Simulation summary

At the OFR2 level, orthorhombic AgCuSn (space group Imm2, orthorhombic) shows a N(E) within ~0.2 eV of EF of 0.307 states/eV per atom and a mean magnitude of the group velocity on the Fermi surface of 10.01 10⁵ m/s.
According to BEEF-vdW, monoclinic BaPtSb2 (space group P2/m, monoclinic) has a formation energy per atom of -0.79 eV per atom.
At the DFT (r2SCAN) level, Bi3GaO (space group Pm-3m) shows a formation energy per atom of 0.06 eV per atom.
At the hybrid DFT (HSE06) level, orthorhombic Mo5Si (space group Cmmm, orthorhombic) shows a calculated band gap of 0.00 eV.